Computed values

Within r2SCAN, B1 Cr1 Si1 (Cmcm) is found to have a mass per unit volume of 5.33 g/cm^3, an E_compound − E_competing phases of 122 meV per atom, a cohesive energy per atom of 4.97 eV/atom and a N(E_F) of 0.46 per eV per atom.
As measured, Na2S (Fm-3m) has a density of 1.86 g/cm³ (fluorite, pycnometric) and a cohesive energy of 3.01 eV per atom (298 K). antifluorite Na2S (Fm-3m) was studied in r²SCAN+rVV10, where its mass per unit volume equals 1.90 g/cm^3, its E_compound − E_competing phases equals -598 meV per atom and its cohesive energy per atom equals 3.05 eV/atom.
Within r2SCAN, CsCl-type TmTl is found to have a mass per unit volume of 11.99 g/cm^3, an E_compound − E_competing phases of 26 meV per atom and a N(E_F) of 0.72 per eV per atom.
Ba2GaTaO6 (Fm-3m) was studied in r2SCAN, where its mass per unit volume equals 7.88 g/cm^3, its E_compound − E_competing phases equals -13 meV per atom and its cohesive energy per atom equals 6.20 eV/atom.
Within PBEsol, KSnCl3 (R3c) is found to have a mass per unit volume of 2.77 g/cm^3.
Within r2SCAN, Ba1 Ni1 O5 Tb2 (Immm) is found to have a mass per unit volume of 7.98 g/cm^3 and an E_compound − E_competing phases of 1 meV per atom.
I2 Pb2 Te1 (R-3m) was studied in vdW-DF3-opt2, where its mass per unit volume equals 6.79 g/cm^3 and its E_compound − E_competing phases equals 9 meV per atom.
Cs1 Li1 Se3 Ti1 (Cmc21) was studied in r²SCAN+rVV10, where its mass per unit volume equals 4.49 g/cm^3, its E_compound − E_competing phases equals 63 meV per atom and its cohesive energy per atom equals 3.97 eV/atom.
Within r2SCAN, Al2 Nb5 W1 Zr4 (Amm2) is found to have a mass per unit volume of 7.64 g/cm^3, an E_compound − E_competing phases of 67 meV per atom, a cohesive energy per atom of 5.99 eV/atom and a N(E_F) of 1.30 per eV per atom.
Bi1 K2 Na1 (P63/mmc) was studied in r²SCAN+rVV10, where its mass per unit volume equals 3.33 g/cm^3, its E_compound − E_competing phases equals -10 meV per atom and its cohesive energy per atom equals 1.91 eV/atom.
Within r2SCAN, Au1 Sb1 Sn1 (P213) is found to have a mass per unit volume of 9.70 g/cm^3, an E_compound − E_competing phases of 13 meV per atom, a cohesive energy per atom of 3.18 eV/atom and a N(E_F) of 0.32 per eV per atom.
Experiment gives MnO (manganosite, Fm-3m) a density of 5.4 g/cm³. Within r²SCAN+U, wurtzite MnO (P63mc) is found to have a mass per unit volume of 4.43 g/cm^3 and an E_compound − E_competing phases of -101 meV per atom.
Within r2SCAN, Pt1 Si3 Sr1 (I4mm) is found to have a mass per unit volume of 6.59 g/cm^3, an E_compound − E_competing phases of -22 meV per atom, a cohesive energy per atom of 4.99 eV/atom and a N(E_F) of 0.30 per eV per atom.
Co2 O6 U1 (P-31m) was studied in r2SCAN, where its mass per unit volume equals 8.08 g/cm^3, its E_compound − E_competing phases equals 21 meV per atom and its cohesive energy per atom equals 5.70 eV/atom.
delafossite CuInO2 (R-3m) was studied in r²SCAN+rVV10, where its mass per unit volume equals 6.45 g/cm^3, its E_compound − E_competing phases equals 35 meV per atom and its cohesive energy per atom equals 4.48 eV/atom.
Sr1 Tl5 (P-62m) was studied in r2SCAN, where its mass per unit volume equals 9.96 g/cm^3, its E_compound − E_competing phases equals 46 meV per atom, its cohesive energy per atom equals 2.21 eV/atom and its N(E_F) equals 0.48 per eV per atom.